First-principles data

Q: What does HSEsol give for the Ti-Cu-Al compound TiCu$_4$Al (Cmmm, #65)?
A: The lowest optical phonon frequency at Γ (imaginary shown as negative) is 43.58 cm^-1.

Q: What does SevenNet-l3i5 (machine-learned potential) give for Co2RhNi3Cd6 (Immm) (on the lattice of Co2RhNi3Zn6)?
A: The lowest optical phonon frequency at Γ (imaginary shown as negative) is 54.28 cm^-1.